Simulation summary

Calculations on Lu2Co3Si5 (No. 15) with r²SCAN yield an elastic constant C11 of 299 GPa, an elastic constant C12 of 117 GPa, an elastic constant C13 of 74.6 GPa, an elastic constant C22 of 265 GPa, an elastic constant C23 of 101 GPa and an elastic constant C33 of 258 GPa.
With r²SCAN, we obtain for the 193Ir Mössbauer parameters of Y3Ir2Ga2 (No. 57) an Ir Mössbauer isomer shift with respect to iridium metal of 1.23 mm/s.